SevenNet-l3i5 (machine-learned potential) predicts that monoclinic ZrBaS4 [C2/c] has a bulk modulus of 25 GPa.
HSE gives Ag2AsOF5 [Imm2] a calculated smallest direct gap of 3.314 eV.
HSE predicts that monoclinic Pt2Cr [Cm] (remark: doubtful) has a formation energy of -0.19 eV/atom.
MACE-MPA-0 (machine-learned potential) predicts that IrNi5CuAu [Immm] has a formation energy of 0.10 eV/atom.
DFT-LDA predicts that Ti3NbRu2 [P4/mmm] (on the lattice of Ti3NbCo2) has a calculated band gap of 0.00 eV.
optPBE-vdW predicts that WAlO4 [P21/c] has a density of states within about 0.4 eV of the Fermi level of 0.477 states/eV per atom.
SevenNet-l3i5 (machine-learned potential) gives NiPt2PdSi4 [Pm] a formation energy of -0.61 eV/atom.
HSE predicts that hexagonal CuLa3SiS7 [P6_3] has a calculated smallest direct gap of 2.847 eV.
r²SCAN gives monoclinic NiPtTi2 [P2_1/m] a volume of 14.5 Å³/atom.
SevenNet-0 (machine-learned potential) gives Y2CrNiGe4 [Amm2] (remark: not the ground state) a volume of 18.7 Å³/atom.
r²SCAN+rVV10 predicts that monoclinic Al2W3Mo2Ta [C2] (remark: doubtful: it includes the strain energy of another functional's geometry) has a formation energy of -0.17 eV/atom.
r²SCAN predicts that orthorhombic AlNi5 [Pmmn] has a lattice constant a of 3.520 Å, a lattice constant b of 7.444 Å, a lattice constant c of 4.953 Å, a density of 8.200 g/cm³ and a mean distance to the nearest neighbour of 2.455 Å.